First-principles data

| crystal | symmetry | functional | result |
|---|---|---|---|
| rhombohedral Na4NiCo3O8 | R-3m | HSE06 | largest magnitude of the magnetisation integrated over one Ni-centred atomic sphere 0.97 Bohr magnetons |
| monoclinic Sr2Ir(OH)8 | P2_1/c | r²SCAN | magnitude of e²qQ/h at the Ir site 674 MHz; Ir NQR frequency ν_NQR (highest line) 368 MHz |